Task: estimate the PBE result for ScAlIn2O6 (space group R3, no. 146) (remark: doubtful: it includes the strain energy of another functional's geometry).
Answer: ScIn3O6–ScAl3O6 mixing energy (R3 endmembers as reference) 30.98 meV per atom